First-principles data

P2/c LuTaO4(11-1) on P21/c Ag2SiS3(001) was studied in r2SCAN+rVV10 with HSE06 band edges, where its valence-band edge of LuTaO4 above that of Ag2SiS3 equals -2.36 eV and its conduction-band edge of LuTaO4 above that of Ag2SiS3 equals 0.84 eV.
Within r2SCAN+rVV10 with HSE06 band edges, the rock-salt LiI(100)/zinc-blende BeTe(100) heterointerface is found to have a valence-band edge of LiI above that of BeTe of -2.04 eV and a conduction-band edge of LiI above that of BeTe of 0.54 eV.
the zinc-blende AlSb(110)/chalcopyrite CuInTe2(110) heterointerface, coincidence cell 2 was studied in hybrid DFT (HSE06) (remark: this method missed its lab check), where its valence-band edge of AlSb above that of CuInTe2 equals -0.05 eV and its conduction-band edge of AlSb above that of CuInTe2 equals 0.68 eV.
the monoclinic Ba3As14(011)/hexagonal CdS(10-10) heterointerface was studied in r2SCAN+rVV10 with HSE06 band edges, where its valence-band edge of Ba3As14 above that of CdS equals 1.38 eV and its conduction-band edge of Ba3As14 above that of CdS equals 0.95 eV.
Within r2SCAN+rVV10, the cubic GaAs(110)/tetragonal Ga2AsP(100) [zincblende (110)] heterointerface, coincidence cell 3 (remark: this method missed its lab check) is found to have a valence-band edge of GaAs above that of Ga2AsP of 0.13 eV and a conduction-band edge of GaAs above that of Ga2AsP of -0.33 eV.
Within r2SCAN+rVV10 with HSE06 band edges, Pm-3m ScF3(100) on P42/mbc PdSe(001) is found to have a valence-band edge of ScF3 above that of PdSe of -5.94 eV and a conduction-band edge of ScF3 above that of PdSe of 1.94 eV.
Within r2SCAN+rVV10 with HSE06 band edges, the tetragonal CdGeAs2(110)/tetragonal AgAlSe2(110) heterointerface (remark: not checked against measurements) is found to have a valence-band edge of CdGeAs2 above that of AgAlSe2 of 1.08 eV and a conduction-band edge of CdGeAs2 above that of AgAlSe2 of -0.78 eV.
Within r2SCAN+rVV10 with HSE06 band edges, the cubic Cs2PtCl6(111)/rhombohedral CrGeTe3(0001) heterointerface is found to have a valence-band edge of Cs2PtCl6 above that of CrGeTe3 of -2.38 eV.
the tetragonal CdSnP2(110)/tetragonal ZnSnAs2(110) heterointerface was studied in r2SCAN+rVV10 (remark: not checked against measurements), where its valence-band edge of CdSnP2 above that of ZnSnAs2 equals -0.39 eV and its conduction-band edge of CdSnP2 above that of ZnSnAs2 equals 0.17 eV.
Within r2SCAN+rVV10 with HSE06 band edges, the tetragonal Pb2ZrTiO6(110) [perovskite (100)]/tetragonal ZrO2(001) heterointerface is found to have a valence-band edge of Pb2ZrTiO6 above that of ZrO2 of 1.56 eV.
the orthorhombic GeSe(001)/orthorhombic Rb2S3(100) heterointerface was studied in r2SCAN+rVV10 with HSE06 band edges, where its valence-band edge of GeSe above that of Rb2S3 equals 0.58 eV and its conduction-band edge of GeSe above that of Rb2S3 equals -0.48 eV.
Within r2SCAN+rVV10 with HSE06 band edges, the orthorhombic PbO(100)/hexagonal BaNiO3(10-10) heterointerface is found to have a valence-band edge of PbO above that of BaNiO3 of 0.56 eV and a conduction-band edge of PbO above that of BaNiO3 of 0.27 eV.
the tetragonal K2MgH4(001)/tetragonal InGaAs2(100) [zincblende (110)] heterointerface was studied in r2SCAN+rVV10 with HSE06 band edges, where its valence-band edge of K2MgH4 above that of InGaAs2 equals -2.15 eV and its conduction-band edge of K2MgH4 above that of InGaAs2 equals 1.90 eV.
Within r2SCAN+rVV10 with HSE06 band edges, the orthorhombic AgCuS(010)/orthorhombic Sr3P4(100) heterointerface is found to have a valence-band edge of AgCuS above that of Sr3P4 of 0.28 eV and a conduction-band edge of AgCuS above that of Sr3P4 of -0.09 eV.
F-43m CdSe(110) on I-42d CuAlTe2(110), fit 4 was studied in r2SCAN+rVV10 with HSE06 band edges (remark: this method missed its lab check), where its valence-band edge of CdSe above that of CuAlTe2 equals -0.73 eV and its conduction-band edge of CdSe above that of CuAlTe2 equals -1.45 eV.
Pca21 HfO2(110) on F-43m CuI(110) was studied in r2SCAN+rVV10 with HSE06 band edges, where its valence-band edge of HfO2 above that of CuI equals -2.99 eV and its conduction-band edge of HfO2 above that of CuI equals 0.49 eV.
the orthorhombic SrCaGe(001)/orthorhombic SrSi6N8(010) heterointerface was studied in r2SCAN+rVV10 with HSE06 band edges, where its valence-band edge of SrCaGe above that of SrSi6N8 equals 2.73 eV and its conduction-band edge of SrCaGe above that of SrSi6N8 equals -0.86 eV.
the tetragonal CdSnP2(110)/tetragonal InGaAs2(100) [zincblende (110)] heterointerface was studied in r2SCAN+rVV10 with dielectric-dependent hybrid r2SCAN band edges (remark: not checked against measurements), where its valence-band edge of CdSnP2 above that of InGaAs2 equals -0.45 eV and its conduction-band edge of CdSnP2 above that of InGaAs2 equals 0.25 eV.
the cubic GaN(100)/SiC(100) [F-43m] heterointerface, coincidence cell 2 was studied in r2SCAN+rVV10 with dielectric-dependent hybrid r2SCAN band edges, where its valence-band edge of GaN above that of SiC equals -0.48 eV. In experiments on the interface of GaN with SiC, the valence band offset is 0.48 eV (in size, (0001) face, type II, capacitance-voltage).
Within r2SCAN+rVV10 with HSE06 band edges, the monoclinic Cu2SiS3(010)/trigonal SrMg2As2(0001) heterointerface is found to have a valence-band edge of Cu2SiS3 above that of SrMg2As2 of 0.09 eV and a conduction-band edge of Cu2SiS3 above that of SrMg2As2 of 0.73 eV.
the orthorhombic Si2N2O(110)/cubic ZrO2(110) heterointerface was studied in r2SCAN+rVV10 with HSE06 band edges, where its valence-band edge of Si2N2O above that of ZrO2 equals 0.46 eV and its conduction-band edge of Si2N2O above that of ZrO2 equals 2.12 eV.
Within r2SCAN+rVV10 with HSE06 band edges, P21/c La2SiO5(10-1) on P-3m1 HfS2(0001) is found to have a valence-band edge of La2SiO5 above that of HfS2 of -0.16 eV and a conduction-band edge of La2SiO5 above that of HfS2 of 4.24 eV.
the tetragonal CdSnAs2(100)/chalcopyrite CuInTe2(001) heterointerface, coincidence cell 2 was studied in hybrid DFT (HSE06) (remark: not checked against measurements), where its valence-band edge of CdSnAs2 above that of CuInTe2 equals -0.51 eV and its conduction-band edge of CdSnAs2 above that of CuInTe2 equals -1.15 eV.
Within r2SCAN+rVV10 with HSE06 band edges, the skutterudite IrAs3(100)/cubic Si(100) heterointerface is found to have a valence-band edge of IrAs3 above that of Si of 0.88 eV and a conduction-band edge of IrAs3 above that of Si of 0.49 eV.